Relaxed structures from a DFT study of an O vacancy near the interface of Al2O3 on In0.5Ga0.5As(110)

They can include metastable forms and reference structures, such as a clean host or a free molecule. Learned potentials proposed many of the starting structures, and made any amorphous part.

A periodic cell (Al60As54Ga30H4In24O89), relaxed in HSE06:
261
Lattice="11.849 0 0 0 12.4576 0 0.4713 -0.3127 30.4117" pbc="T T T"
As 1.624 4.077 0.206
As 1.607 8.177 0.24
As 7.391 8.228 0.203
As 7.824 4.073 0.416
As 1.59 12.367 0.369
Ga 3.078 6.137 0.535
Ga 9.108 1.863 0.637
Ga 8.918 6.398 0.651
Ga 8.976 10.004 0.733
As 7.767 12.247 0.846
Ga 2.696 2.03 0.948
Ga 2.706 10.244 0.89
H 8.57 12.261 2.133
In 0.221 4.094 2.417
In 6.121 4.118 2.507
In 0.266 8.174 2.488
In 6.084 8.174 2.494
As 4.454 6.131 2.612
As 10.429 6.156 2.587
As 4.424 10.215 2.642
In 0.171 12.316 2.567
As 10.49 1.992 2.655
As 4.455 2.076 2.658
As 10.452 10.204 2.685
In 5.85 12.363 2.725
As 1.697 4.095 4.628
As 7.652 4.078 4.645
As 7.627 8.215 4.634
Ga 3.072 2.03 4.744
Ga 8.999 1.993 4.679
Ga 3.138 6.131 4.698
Ga 9.029 6.159 4.669
As 1.74 8.192 4.664
Ga 3.079 10.28 4.727
Ga 8.993 10.286 4.704
As 1.732 12.373 4.686
As 7.598 12.374 4.708
In 0.114 4.084 6.718
In 0.111 8.234 6.718
In 6.057 8.224 6.743
In 0.12 -0.062 6.75
In 6.046 -0.058 6.825
As 4.448 2.019 6.808
As 10.364 2.005 6.761
In 6.065 4.083 6.753
As 4.462 6.149 6.777
As 10.368 6.158 6.759
As 4.468 10.308 6.764
As 10.368 10.319 6.768
As 1.696 -0.049 8.844
As 1.68 4.103 8.83
Ga 3.062 6.175 8.82
As 7.649 8.248 8.832
As 1.686 8.253 8.814
Ga 3.064 10.326 8.798
As 7.638 -0.044 8.9
Ga 3.06 2.038 8.876
Ga 9.011 2.027 8.86
As 7.641 4.096 8.854
Ga 9.012 6.173 8.852
Ga 9.005 10.335 8.852
As 4.488 10.338 10.809
In 11.942 -0.033 10.923
In 11.953 4.106 10.934
As 4.457 6.178 10.861
In 6.056 8.248 10.917
In 11.939 8.278 10.903
As 10.331 10.35 10.946
In 6.033 -0.013 10.984
As 10.342 2.044 10.964
As 4.435 2.051 10.955
In 6.06 4.108 10.955
As 10.353 6.186 10.952
Ga 3.147 10.346 12.848
Ga 3.081 6.2 12.897
As 1.737 8.292 12.939
As 1.764 -0.055 12.958
As 1.724 4.124 13.001
Ga 8.962 6.215 13.033
Ga 8.902 10.38 13.002
As 7.561 0.019 13.114
Ga 3.104 2.051 13.056
Ga 8.96 2.059 13.06
As 7.571 4.141 13.106
As 7.568 8.271 13.055
As 4.596 10.486 14.845
In 11.864 -0.107 14.878
In 11.946 4.155 15.05
As 4.324 6.233 15.011
In 11.926 8.397 14.964
As 10.452 2.041 15.066
As 10.392 6.258 15.073
As 10.238 10.344 15.052
As 4.396 2.039 15.219
In 5.946 4.159 15.239
In 5.973 8.268 15.174
In 6.283 0.063 15.458
Ga 2.945 10.376 16.589
Ga 2.565 6.506 16.715
Ga 2.697 2.226 17.043
As 7.923 3.919 16.987
As 1.559 0.01 17.088
Ga 8.934 6.16 17.091
As 1.376 8.606 17.211
As 1.358 4.366 17.337
As 7.537 8.217 17.279
Ga 9.181 10.25 17.333
Ga 9.628 1.718 17.416
As 7.865 -0.015 17.593
H 4.081 10.878 17.739
H 7.222 4.01 18.332
O 3.562 6.635 18.317
O 10.52 3.04 18.55
O 3.593 1.603 18.725
Al 3.686 12.257 18.735
O 9.946 5.844 18.922
O 10.562 0.641 18.953
O 5.076 4.156 19.109
Al 11.228 4.612 19.135
Al 12.133 -0.039 19.164
Al 3.857 5.327 19.411
O 5.091 9.017 19.429
O 5.338 12.12 19.367
Al 10.087 9.243 19.526
Al 3.82 7.866 19.55
Al 6.97 8.656 19.699
Al 4.157 2.757 19.941
O 8.739 8.11 19.946
Al 10.891 2.055 20.061
O 0.436 10.991 20.134
O 3.253 11.079 20.082
O 0.806 1.393 20.235
O 2.85 4.089 20.178
O 7.002 10.362 20.241
Al 8.959 6.412 20.291
O 2.295 8.359 20.321
Al 5.099 10.577 20.28
Al 6.297 0.653 20.433
O 6.024 2.367 20.384
Al 6.357 4.108 20.351
O 0.782 5.734 20.391
O 7.373 5.571 20.504
O 4.496 6.558 20.528
Al 1.879 10.108 20.524
O 11.377 8.507 20.592
O 10.939 3.791 20.762
O 9.84 10.508 20.789
Al 0.855 7.408 20.914
O 7.923 0.416 21.094
Al 8.286 11.128 21.149
Al 1.727 4.627 21.436
O 6.674 8.004 21.43
O 3.603 2.06 21.528
Al 1.88 1.747 21.587
Al 5.929 6.392 21.58
O 10.314 1.345 21.666
O 5.502 4.559 21.845
Al 11.279 10.076 21.802
O 5.33 0.295 21.886
O 9.829 6.143 21.866
O 5.002 10.159 22.057
Al 10.198 4.395 22.22
O 1.272 9.881 22.165
Al 8.551 1.534 22.34
O 1.218 3.182 22.375
O 8.781 3.376 22.59
Al 6.511 9.326 22.606
O 2.677 5.385 22.724
O 0.643 7.091 22.716
O 7.806 10.544 22.724
O 1.405 0.523 22.8
Al 11.398 0.545 22.823
Al 4.991 1.895 22.791
Al 10.708 7.288 22.995
O 10.553 9 23.13
Al 4.74 11.594 23.089
O 6.778 2.068 23.216
O 5.219 6.578 23.171
O 11.062 11.358 23.176
Al 4.417 4.984 23.318
O 11.248 4.5 23.62
Al 1.975 9.616 23.705
O 8.93 0.541 23.819
O 4.446 3.317 23.947
Al 2.025 6.587 23.904
O 2.927 8.157 23.892
O 4.145 0.717 24.024
Al 7.602 3.427 23.999
Al 0.599 3.08 24.126
O 3.184 10.908 24.072
O 11.315 1.676 24.186
O 6.132 8.707 24.209
O 6.102 11.615 24.183
Al 2.357 0.547 24.324
Al 7.87 11.559 24.282
Al 4.569 7.618 24.412
Al 10.734 10.156 24.527
O 10.178 6.78 24.599
O 6.794 4.719 24.713
O 2.125 2.24 24.812
O 3.659 5.964 24.909
O 0.727 9.78 24.907
Al 9.787 1.516 25.04
O 8.894 10.332 25.026
Al 11.289 5.375 25.197
O 8.801 2.963 25.279
O 0.959 6.402 25.377
Al 5.657 0.23 25.511
Al 3.738 2.737 25.452
O 12.146 3.845 25.73
O 7.418 0.164 25.941
Al 6.562 8.476 25.916
Al 3.216 10.952 25.894
O 2.096 -0.149 25.95
O 7.551 6.982 26.066
Al 9.307 7.034 26.126
O 4.834 8.128 26.15
O 4.92 1.665 26.322
Al 6.836 5.309 26.333
O 10.792 10.284 26.374
O 4.813 11.328 26.377
Al 3.811 5.565 26.64
O 10.101 1.428 26.742
O 3.038 3.924 26.654
O 10.236 5.636 26.695
O 2.502 9.657 26.819
Al 0.641 9.9 26.755
Al 9.01 10.069 26.797
O 7.116 9.781 26.963
Al 8.948 3.011 27.084
Al 1.347 3.639 27.127
Al 1.196 6.777 27.13
O 5.383 5.443 27.165
O 9.452 8.342 27.294
O 2.906 6.907 27.436
O 7.738 4.278 27.478
Al 3.729 8.508 27.516
O 12.156 8.229 27.577
Al 7.822 0.247 27.66
Al 1.75 0.333 27.707
O 0.93 1.974 27.72
Al 5.718 10.633 27.772
O 0.757 5.2 27.893
O 0.522 11.468 27.908
O 9.064 11.464 27.955
Al 4.891 1.194 28.132
O 7.994 1.913 28.138
Al 11.073 1.839 28.153
O 10.369 3.472 28.236
O 6.192 -0.182 28.322
O 3.329 0.537 28.3
Al 10.863 5.163 28.286
O 4.701 9.488 28.54
Al 10.673 8.214 28.617
Al 10.734 11.465 28.729
Al 6.967 3.264 28.823
O 5.431 2.56 28.997
O 10.522 6.545 29.314
O 10.694 0.703 29.421
O 10.593 9.799 29.457
H 4.618 5.836 29.794

A periodic cell (Al60As54Ga30H4In24O89, charge +2), relaxed in HSE06:
261
Lattice="11.849 0 0 0 12.4576 0 0.4713 -0.3127 30.4117" pbc="T T T"
As 1.604 4.097 0.183
As 1.578 8.191 0.225
As 7.357 8.238 0.189
As 1.569 12.393 0.348
As 7.803 4.088 0.415
Ga 3.054 6.158 0.52
Ga 9.078 1.876 0.635
Ga 8.887 6.414 0.649
Ga 8.944 10.008 0.729
As 7.741 12.257 0.822
Ga 2.675 2.054 0.929
Ga 2.681 10.262 0.857
H 8.544 12.271 2.109
In 0.189 4.115 2.386
In 6.091 4.139 2.487
In 0.236 8.192 2.47
In 6.048 8.192 2.471
In 0.139 12.335 2.537
As 10.467 2.011 2.645
As 4.431 2.095 2.64
As 4.425 6.149 2.601
As 10.402 6.175 2.58
As 4.392 10.233 2.619
As 10.427 10.221 2.673
In 5.819 12.379 2.679
As 1.671 4.116 4.598
As 7.625 4.1 4.628
Ga 8.997 6.18 4.647
As 1.714 8.211 4.646
As 7.601 8.237 4.61
Ga 8.968 2.015 4.651
Ga 3.04 2.051 4.71
Ga 3.107 6.151 4.677
Ga 3.048 10.3 4.697
Ga 8.962 10.307 4.677
As 1.707 12.394 4.656
As 7.573 12.395 4.66
In 6.012 -0.037 6.749
In 11.938 -0.038 6.705
As 10.338 2.031 6.737
In 6.036 4.106 6.721
In 11.931 4.11 6.672
As 10.338 6.18 6.742
In 6.032 8.245 6.707
In 11.929 8.252 6.685
As 4.442 10.325 6.736
As 10.346 10.34 6.743
As 4.423 2.042 6.776
As 4.439 6.173 6.761
As 1.68 -0.025 8.798
As 7.621 -0.024 8.814
Ga 3.024 2.072 8.819
Ga 8.98 2.055 8.817
As 1.656 4.137 8.788
As 7.606 4.122 8.839
Ga 3.039 6.203 8.789
Ga 8.985 6.19 8.821
As 1.657 8.272 8.792
As 7.629 8.267 8.806
Ga 3.032 10.341 8.753
Ga 8.978 10.354 8.805
In 5.959 0.014 10.816
As 4.446 10.34 10.78
In 11.93 -0.008 10.859
As 4.404 2.093 10.907
As 10.344 2.073 10.919
In 11.957 4.129 10.891
In 6.022 4.154 10.927
As 4.412 6.228 10.863
As 10.337 6.193 10.933
In 6.039 8.272 10.875
In 11.913 8.28 10.865
As 10.331 10.37 10.907
Ga 3.096 10.317 12.803
As 1.773 -0.049 12.892
As 7.542 0.085 12.899
Ga 3.062 6.213 12.912
Ga 8.837 10.443 12.874
Ga 3.121 2.05 13.017
Ga 8.965 2.112 12.982
As 1.736 4.13 12.97
Ga 8.966 6.252 13.002
As 1.628 8.316 12.979
As 7.571 8.306 13.023
As 7.577 4.178 13.076
In 11.949 0.008 14.842
As 4.532 10.361 14.809
As 10.508 2.139 14.999
In 12.026 4.253 15.039
As 4.37 6.175 15.003
In 6.207 -0.088 15.13
As 10.351 6.291 15.106
In 6.006 8.2 15.138
In 11.875 8.439 15.09
As 10.001 10.691 15.084
As 4.437 1.984 15.2
In 6.008 4.072 15.207
Ga 2.925 10.453 16.592
Ga 2.634 6.519 16.708
As 8.442 11.961 16.677
Ga 2.75 2.24 17.038
As 1.55 0.061 17.072
As 7.972 3.691 17.063
Ga 9 5.959 17.178
As 1.438 4.402 17.325
As 7.462 7.919 17.328
As 1.411 8.637 17.252
Ga 9.876 1.834 17.38
Ga 9.202 9.707 17.372
H 4.155 11.008 17.661
O 3.584 6.672 18.336
H 7.267 3.778 18.403
O 10.762 3.102 18.548
O 3.645 1.609 18.727
Al 3.808 -0.173 18.751
O 10.533 0.712 18.913
O 9.986 5.822 18.962
Al 12.12 -0.01 19.148
O 5.11 4.173 19.133
Al 11.351 4.678 19.239
Al 3.889 5.346 19.416
O 5.143 9.018 19.428
O 5.484 12.149 19.363
Al 3.861 7.881 19.586
Al 10.132 9.155 19.611
Al 6.998 8.609 19.75
Al 4.165 2.776 19.96
O 8.758 8.066 20
Al 10.929 2.099 20.091
O 0.485 10.992 20.053
O 3.334 11.089 20.05
O 0.807 1.388 20.242
O 2.871 4.112 20.18
O 7.085 10.337 20.189
Al 8.978 6.369 20.34
O 2.329 8.375 20.34
Al 5.186 10.579 20.275
O 6.028 2.375 20.402
Al 6.362 4.112 20.41
O 0.792 5.715 20.41
O 7.391 5.557 20.533
O 4.525 6.564 20.547
Al 1.925 10.142 20.515
Al 6.264 0.68 20.573
O 11.423 8.483 20.639
O 10.91 3.8 20.806
O 9.886 10.497 20.78
Al 0.909 7.402 20.96
O 7.926 0.405 21.079
Al 8.321 11.109 21.157
O 3.593 2.075 21.537
Al 1.774 4.617 21.479
O 6.688 8.001 21.471
Al 1.874 1.738 21.613
Al 5.934 6.392 21.631
O 10.32 1.329 21.658
Al 11.301 10.06 21.849
O 5.263 0.289 21.927
O 5.514 4.568 21.893
O 9.845 6.129 21.906
O 5.05 10.169 22.047
O 1.298 9.916 22.159
Al 8.562 1.526 22.345
Al 10.19 4.384 22.28
O 1.216 3.181 22.389
O 8.769 3.36 22.611
O 0.67 7.077 22.74
Al 6.525 9.322 22.655
O 7.819 10.545 22.724
O 1.393 0.516 22.82
Al 11.384 0.54 22.849
O 2.708 5.384 22.755
Al 4.944 1.89 22.857
Al 10.732 7.269 23.037
O 10.568 8.983 23.145
Al 4.718 11.566 23.132
O 6.754 2.052 23.207
O 5.226 6.591 23.212
O 11.054 11.347 23.185
Al 4.454 4.985 23.395
O 11.254 4.495 23.661
Al 1.978 9.603 23.717
O 8.934 0.537 23.818
O 2.931 8.145 23.909
O 4.427 3.303 23.984
Al 7.572 3.404 24.017
Al 2.046 6.569 23.95
O 4.112 0.7 24.05
O 3.206 10.868 24.09
O 11.3 1.68 24.197
Al 0.595 3.079 24.165
O 6.128 8.721 24.249
O 6.107 11.625 24.189
Al 7.874 11.559 24.304
Al 2.333 0.55 24.359
Al 4.568 7.626 24.455
O 10.19 6.774 24.632
Al 10.731 10.143 24.55
O 6.738 4.696 24.716
O 2.115 2.239 24.836
O 3.668 5.954 24.946
O 0.726 9.773 24.91
O 8.889 10.32 25.034
Al 9.773 1.515 25.059
Al 11.295 5.366 25.245
O 8.777 2.955 25.29
O 0.967 6.392 25.407
Al 5.67 0.21 25.548
Al 3.727 2.727 25.499
O 12.146 3.834 25.771
O 7.436 0.154 25.949
Al 3.217 10.941 25.917
O 2.084 -0.169 25.966
Al 6.563 8.466 25.956
O 7.548 6.966 26.068
Al 9.303 7.023 26.155
O 4.835 8.123 26.188
O 4.928 1.653 26.336
Al 6.825 5.298 26.34
O 10.789 10.266 26.377
O 4.821 11.305 26.388
O 3.032 3.915 26.692
Al 3.807 5.555 26.687
O 10.226 5.623 26.724
O 10.094 1.433 26.755
O 2.498 9.645 26.836
Al 0.637 9.891 26.771
Al 9.01 10.061 26.814
O 7.118 9.775 26.991
Al 8.945 3.009 27.103
Al 1.341 3.634 27.181
O 5.384 5.431 27.192
Al 1.193 6.775 27.166
O 9.444 8.335 27.313
O 7.732 4.274 27.479
O 2.904 6.901 27.467
O 12.146 8.225 27.592
Al 3.722 8.505 27.553
Al 7.831 0.244 27.677
Al 1.743 0.314 27.742
O 0.926 1.957 27.744
Al 5.718 10.625 27.8
O 0.745 5.203 27.922
O 0.509 11.451 27.921
O 9.071 11.461 27.962
O 7.982 1.912 28.148
Al 4.894 1.185 28.152
Al 11.068 1.833 28.172
O 6.196 -0.186 28.325
O 3.337 0.514 28.293
O 10.364 3.465 28.259
Al 10.852 5.158 28.319
Al 10.667 8.212 28.638
O 4.692 9.492 28.572
Al 6.952 3.267 28.828
Al 10.73 11.461 28.758
O 5.418 2.558 29.011
O 10.508 6.545 29.336
O 10.682 0.7 29.438
O 10.581 9.795 29.475
H 4.6 5.859 29.786

A periodic cell (Al60As54Ga30H4In24O90), relaxed in r2SCAN:
262
Lattice="11.849 0 0 0 12.4576 0 0.4713 -0.3127 30.4117" pbc="T T T"
As 1.611 4.073 0.17
As 1.591 8.181 0.206
As 7.373 8.232 0.169
As 7.828 4.091 0.404
As 1.57 12.365 0.351
Ga 3.056 6.137 0.504
Ga 9.098 1.866 0.613
Ga 8.905 6.411 0.633
Ga 8.943 10.016 0.71
Ga 2.698 10.246 0.839
As 7.735 12.259 0.797
Ga 2.68 2.027 0.906
H 8.522 12.275 2.091
In 0.199 4.097 2.381
In 6.103 4.124 2.471
In 0.245 8.183 2.455
In 6.057 8.177 2.455
In 0.144 12.315 2.543
As 10.466 1.995 2.636
As 4.429 2.083 2.622
As 4.424 6.132 2.583
As 10.409 6.164 2.567
As 4.397 10.218 2.605
As 10.419 10.206 2.658
In 5.826 12.369 2.688
As 1.677 4.1 4.595
As 7.631 4.082 4.618
Ga 9.006 6.162 4.641
As 1.723 8.197 4.631
As 7.604 8.215 4.597
Ga 3.049 2.036 4.706
Ga 8.973 1.998 4.651
Ga 3.114 6.134 4.666
Ga 3.057 10.285 4.69
Ga 8.964 10.287 4.667
As 1.717 12.378 4.654
As 7.576 12.378 4.674
In 11.944 -0.057 6.711
As 10.335 2.009 6.73
In 6.04 4.087 6.724
In 11.938 4.087 6.684
As 4.429 6.15 6.75
As 10.339 6.16 6.732
In 6.028 8.223 6.703
In 11.936 8.234 6.682
As 4.437 10.309 6.729
As 10.342 10.321 6.72
In 6.016 -0.053 6.785
As 4.416 2.025 6.776
As 1.677 -0.045 8.802
Ga 3.032 2.045 8.842
Ga 8.986 2.031 8.826
As 1.653 4.107 8.802
As 7.618 4.098 8.828
Ga 3.034 6.175 8.792
Ga 8.984 6.174 8.82
As 7.625 8.248 8.791
As 1.661 8.252 8.785
Ga 3.034 10.326 8.761
Ga 8.976 10.336 8.786
As 7.617 -0.041 8.854
As 4.423 6.174 10.837
As 4.456 10.336 10.768
In 5.999 -0.008 10.926
In 11.912 -0.027 10.873
As 4.403 2.059 10.923
As 10.311 2.05 10.931
In 6.037 4.109 10.932
In 11.931 4.112 10.912
As 10.312 6.181 10.928
In 6.022 8.244 10.868
In 11.91 8.268 10.876
As 10.305 10.35 10.862
Ga 3.118 10.339 12.805
As 1.754 -0.052 12.889
Ga 3.067 6.202 12.886
As 1.714 8.287 12.915
Ga 8.863 10.385 12.877
Ga 3.072 2.056 13.024
Ga 8.935 2.057 13.024
As 1.703 4.131 12.985
Ga 8.924 6.204 13.009
As 7.545 8.272 13.004
As 7.527 0.023 13.052
As 7.531 4.126 13.101
In 11.904 -0.063 14.841
As 4.537 10.466 14.818
As 10.262 10.369 14.859
As 10.415 2.035 15.031
In 11.929 4.139 15.046
As 4.328 6.221 15.004
As 10.377 6.252 15.034
In 11.921 8.384 14.963
In 5.964 8.28 15.131
As 4.267 2.023 15.238
In 5.901 4.109 15.252
In 6.169 0.088 15.353
Ga 2.876 10.419 16.563
Ga 2.58 6.476 16.72
Ga 8.938 10.389 16.928
As 7.92 3.921 16.984
Ga 2.547 2.147 17.114
Ga 8.966 6.147 17.065
As 1.385 -0.115 17.154
As 7.574 8.248 17.248
As 1.395 8.565 17.195
As 1.334 4.35 17.344
Ga 9.607 1.711 17.396
As 7.755 0.03 17.489
H 4.05 10.988 17.68
H 7.26 4.015 18.348
O 3.573 6.632 18.324
O 10.387 10.158 18.253
O 10.579 2.936 18.514
O 3.587 1.591 18.709
Al 11.432 11.568 18.753
Al 3.667 12.259 18.78
O 10.48 0.535 18.926
O 9.961 5.794 18.895
O 5.109 4.159 19.107
Al 11.219 4.522 19.12
Al 3.893 5.33 19.425
O 5.109 9.014 19.421
O 5.336 12.128 19.408
Al 3.826 7.869 19.56
Al 6.976 8.658 19.692
Al 10.127 9.159 19.682
Al 4.166 2.751 19.932
O 8.758 8.072 19.873
Al 11.055 1.9 20.003
O 3.259 11.058 20.091
O 2.893 4.093 20.185
O 7.032 10.36 20.221
O 0.369 10.902 20.183
O 0.911 1.561 20.271
Al 8.991 6.366 20.279
O 2.306 8.368 20.339
Al 5.111 10.569 20.292
O 6.045 2.356 20.366
Al 6.382 4.094 20.362
O 0.832 5.719 20.431
Al 6.281 0.651 20.495
O 7.394 5.569 20.486
O 4.533 6.571 20.533
Al 1.877 10.122 20.554
O 10.938 3.75 20.737
O 11.377 8.415 20.686
O 9.826 10.452 20.868
Al 0.909 7.373 20.966
O 7.93 0.404 21.087
Al 8.282 11.121 21.179
O 6.721 8.004 21.43
O 3.658 2.083 21.55
Al 1.776 4.613 21.46
O 10.363 1.273 21.635
Al 1.923 1.779 21.614
Al 5.961 6.391 21.594
O 5.329 0.278 21.934
O 5.545 4.563 21.863
O 9.849 6.129 21.861
Al 11.316 10.092 21.862
O 5.021 10.14 22.064
Al 10.235 4.366 22.201
O 1.304 9.887 22.205
Al 8.637 1.51 22.306
O 1.291 3.213 22.464
O 8.809 3.343 22.573
Al 6.524 9.307 22.634
O 2.736 5.411 22.729
O 7.803 10.538 22.746
O 1.475 0.522 22.829
Al 11.48 0.542 22.8
Al 4.996 1.895 22.839
O 0.673 7.086 22.763
Al 10.729 7.289 22.994
Al 4.745 11.566 23.125
O 6.772 2.062 23.234
O 5.254 6.592 23.186
O 10.577 9.004 23.167
O 11.102 11.37 23.214
Al 4.459 4.987 23.344
O 11.247 4.49 23.634
Al 2.003 9.604 23.744
O 8.937 0.536 23.817
Al 2.054 6.575 23.931
O 2.954 8.148 23.924
O 4.453 3.324 23.983
Al 7.626 3.411 23.987
O 4.168 0.711 24.079
O 3.228 10.876 24.11
O 11.344 1.671 24.173
Al 0.619 3.086 24.161
O 6.149 8.71 24.241
O 6.107 11.59 24.218
Al 7.875 11.566 24.304
Al 2.377 0.564 24.373
Al 4.594 7.614 24.446
O 10.192 6.782 24.602
Al 10.753 10.164 24.562
O 6.82 4.719 24.696
O 2.141 2.243 24.884
O 3.698 5.96 24.941
O 0.749 9.773 24.94
Al 9.818 1.504 25.03
O 8.906 10.338 25.048
Al 11.295 5.374 25.205
O 8.832 2.959 25.27
O 0.982 6.389 25.401
Al 5.66 0.242 25.523
Al 3.758 2.756 25.5
O 12.146 3.844 25.762
Al 3.243 10.941 25.927
O 2.118 -0.162 25.984
O 7.428 0.172 25.955
Al 6.579 8.487 25.95
O 7.564 6.989 26.071
Al 9.322 7.041 26.13
O 4.852 8.137 26.192
Al 6.862 5.311 26.319
O 4.948 1.683 26.358
O 10.807 10.292 26.406
O 4.831 11.342 26.422
O 10.125 1.417 26.74
O 3.053 3.937 26.701
Al 3.837 5.567 26.678
O 10.247 5.643 26.709
Al 0.66 9.899 26.785
Al 9.02 10.074 26.821
O 2.522 9.653 26.861
O 7.129 9.791 27.001
Al 8.973 3.011 27.073
Al 1.358 3.641 27.158
O 5.418 5.43 27.179
Al 1.214 6.773 27.152
O 9.463 8.344 27.307
O 7.772 4.29 27.464
O 2.925 6.905 27.468
O 12.167 8.225 27.593
Al 3.746 8.509 27.563
Al 1.773 0.332 27.738
Al 7.836 0.258 27.674
O 0.947 1.969 27.739
Al 5.734 10.647 27.817
O 0.765 5.205 27.922
O 0.54 11.466 27.934
O 9.076 11.474 27.974
O 8.008 1.928 28.137
Al 4.917 1.211 28.164
Al 11.088 1.836 28.157
O 10.383 3.468 28.24
O 3.353 0.558 28.334
Al 10.869 5.162 28.301
O 6.215 -0.167 28.361
Al 10.684 8.213 28.63
O 4.713 9.501 28.591
Al 10.748 11.466 28.742
Al 6.983 3.291 28.811
O 5.447 2.589 29.023
O 10.523 6.545 29.332
O 10.701 0.708 29.434
O 10.599 9.799 29.469
H 4.596 5.838 29.769
